When Sc₃Ni₂Ir (P4/mmm) is calculated with r²SCAN, the bulk resistivity times mean free path along the axis where the product is largest is 12.3 ×10⁻¹⁶ Ω m².